{"compound": "In-Zn-O in the amorphous phase (In:Zn at. ratio 5:1)", "system": "In atom (bonded to 6 O; 3.84 Å from the defect) at interstitial H (charge -1; as H on metal; nearest metals Zn at 1.7 Å, In at 2.2 Å, In at 2.4 Å, Zn at 3.1 Å and In at 3.1 Å)", "method": "r2SCAN meta-GGA", "remark": "not checked against measurements; a learned potential made the glass; usually not the lowest form at this charge; includes a lasting rearrangement of the glass; without the cell's charged background, about 0.2 eV higher per unit of positive charge; with the core hole its sign may differ", "In 1s binding energy shift in the initial-state approximation, relative to the In mean in the pristine film [eV]": 0.41, "initial-state indium 1s core-electron binding energy minus that of the same atom without the defect [eV]": 0.03}
{"compound": "gaseous ScCp2Cl", "system": "10 Pa in 100 Pa of N2", "method": "unimolecular rate theory on CCSD(T)//PBE0-D3(BJ)", "remark": "the same calculation in ωB97M-V missed its lab check on main-group rates; faster routes may be missing; the program warned about an electronic state", "log10(k_max / s⁻¹) for total one-step unimolecular decomposition at 100 °C, with k_max an upper bound": -42.6, "log10(k_max / s⁻¹) for total one-step unimolecular decomposition at 200 °C, with k_max an upper bound": -27.6, "log10(k_max / s⁻¹) for total one-step unimolecular decomposition at 300 °C, with k_max an upper bound": -18.1, "log10(k_max / s⁻¹) for total one-step unimolecular decomposition at 400 °C, with k_max an upper bound": -12.3, "temperature where the upper bound to the summed rate of one-step unimolecular decomposition pathways equals 0.01 s⁻¹ [°C]": 715}
{"compound": "ZrS2", "space_group": "No. 164", "system": "1T polytype, in tension along [0001], other stresses relaxed", "method": "r²SCAN+rVV10", "volume change at 12.5% tensile strain [%]": 12.2, "volume change at 15% tensile strain [%]": 14.7}
{"compound": "Al-doped wurtzite CdS (P6₃mc) with Al on 2.78% of the Cd sites (5.5×10²⁰ cm⁻³)", "system": "periodic array of neutral dopants, at the undoped r2SCAN+rVV10 lattice, no spin-orbit coupling", "method": "HSE06 on r²SCAN geometries", "remark": "not checked against measurements", "Fermi level relative to the conduction band minimum in the rigid-band model of the undoped host with the same number of electrons [eV]": 0.954, "Fermi-level density of states N(E_F) for the same number of electrons in rigid host bands [per eV per cm³]": 1.2e+21}
{"compound": "aqueous reaction S(O)2(OH)(OOH) + H14Si9 (SMILES [SiH2]1[SiH]2[SiH2][SiH]3[SiH2][SiH]1[SiH2][SiH]3[SiH2]2) → H2SO4 + H14OSi9 (SMILES O[Si]12[SiH2][SiH]3[SiH2][SiH]([SiH2][SiH]1[SiH2]3)[SiH2]2)", "system": "undissociated molecules at 1 mol/L in pure water, no explicit solvent", "method": "PBE0-D3(BJ)/SMD//B3LYP-D4", "remark": "checked against only a few measurements", "ΔG of reaction (25 °C) [kJ mol⁻¹]": -411.1}
{"compound": "NiSi2", "space_group": "No. 225", "system": "Ca diffusion by exchange with a vacancy, on Si's site, paired with a vacancy of Si", "method": "r2SCAN meta-GGA", "Bader atomic charge of calcium in the transition-state configuration [e]": 1.26, "μ(Ca) at the transition state [μ_B]": 0, "V_rel (saddle point) [Å^3]": 5.7, "closest Ca-Ni contact in the saddle-point configuration [Å]": 2.45, "closest Ca-Si contact in the saddle-point configuration [Å]": 2.81}
{"compound": "clean (111) surface of iridium", "system": "band of the antisymmetric C-H stretch of CH3 bonded to C (4 modes per cell) at the reacting site after the step ZnEt* → Zn* + Et* (earlier: ZnEt2 dissociates at its bond to Et), 1.0 nm² cell", "method": "r²SCAN+rVV10", "remark": "such values missed their lab check in r2SCAN+rVV10; noisy force constants; the product may have lower forms", "intensity-weighted centroid of the harmonic frequencies [cm⁻¹]": 3022, "anharmonic wavenumber estimated from a Morse potential [cm⁻¹]": 2886, "harmonic frequency of the deuterated isotopologue (D replacing H) [cm⁻¹]": 2236}
{"compound": "In-Ga-O in the amorphous phase (In:Ga at. ratio 1:5)", "system": "Ga atom (bonded to 4 O; 3.00 Å from the defect) at interstitial H (charge -1; as H on metal; nearest metals Ga at 1.5 Å, Ga at 3.0 Å, Ga at 3.0 Å, Ga at 3.2 Å and Ga at 3.3 Å)", "method": "HSE06 on r²SCAN geometries", "remark": "such values missed their lab check; a learned potential made the glass; usually not the lowest form at this charge; the sign means little, as η is near 1", "⁷¹Ga quadrupole coupling constant (C_Q) [MHz]": 15.2}
{"compound": "OH-covered a-SiO2 with 4.1 OH sites per nm²", "system": "reaction (O)2SiHCl* + H2O → (O)2SiH(OH)* + HCl (co-reactant's ligand exchange; following O-H* + SiHCl3 → O-SiHCl2* + HCl and then O-H* + O-SiHCl2* → (O)2SiHCl* + HCl; the grafted Si is bonded to two O of the surface), 1.45 nm² cell", "method": "RPBE//r²SCAN+rVV10", "remark": "not checked against measurements; one patch of a glass that a learned potential made", "adsorption energy E_ads of the reactant (negative = exothermic) [eV]": -0.29, "ΔE_rxn (separated reactants → separated products) [eV]": 0.03, "net energy change from isolated reactants to isolated products at the most favorable site examined [eV]": 0.19, "reaction energy from isolated reactants to adsorbed products (before desorption) [eV]": -0.05, "gaseous product desorption energy [eV]": 0.08}
{"compound": "4H-SiC", "system": "Ga-O pair (Ga_Si–O_C), in its lowest form at each charge", "method": "DD-r²SCAN", "remark": "not checked against measurements", "relaxation volume for q = -1, E_F at the VBM [Å^3]": 6.8, "charge-state -1 relaxation volume, Fermi level pinned to the conduction band edge [Å^3]": 6.3, "linear strain dependence of the formation energy under in-plane biaxial tension on (001), defect charge -1, Fermi level pinned at the valence band edge [meV/%]": -114, "lowest slope of formation energy vs. tensile strain among defect orientations, uniaxial stress along [100], charge -1, Fermi level at the valence band maximum [meV/%]": -145, "strain coefficient of the formation energy (tension positive) for uniaxial loading along [100] with free lateral relaxation, most positive over orientations, charge -1, Fermi level at E_V [meV/%]": 56}
{"compound": "the aqueous cleavage of the Si-C bond of SiF3-CH2CH2SiH3 (a cluster model of SiC or SiCO) by F⁻", "system": "3 further explicit waters, etchant at 1 mol/L, associative path", "method": "ωB97M-V/SMD//B3LYP-D4", "remark": "this method missed its lab check", "gas-phase electronic component of the free-energy barrier at 25 °C [kJ mol⁻¹]": 137.8, "implicit solvation contribution to the free energy barrier at 25 °C [kJ mol⁻¹]": -10.3, "zero-point vibrational energy (ZPVE) contribution to the Gibbs energy of activation at 25 °C [kJ mol⁻¹]": -9.6, "ΔH_therm contribution to ΔG‡(25 °C) [kJ mol⁻¹]": -4.6, "contribution of the entropy of activation to ΔG‡ at 25 °C (−TΔS‡) [kJ mol⁻¹]": 10.3}
{"compound": "bimolecular gas-phase insertion step SiF2 + GeH4 → GeH3SiHF2", "method": "transition-state theory with Eckart tunneling on r²SCAN-D4//ωB97X-D3(BJ)", "remark": "the same calculation in ωB97M-V missed its lab check on rates; may be far slower at low pressure", "log₁₀ of the second-order rate constant (cm³ molecule⁻¹ s⁻¹) in the infinite-pressure limit at 100 °C": -27.6, "log₁₀ of the second-order rate constant (cm³ molecule⁻¹ s⁻¹) in the infinite-pressure limit at 200 °C": -24.4, "log₁₀ of the second-order rate constant (cm³ molecule⁻¹ s⁻¹) in the infinite-pressure limit at 300 °C": -22.3, "log₁₀ of the second-order rate constant (cm³ molecule⁻¹ s⁻¹) in the infinite-pressure limit at 400 °C": -20.8}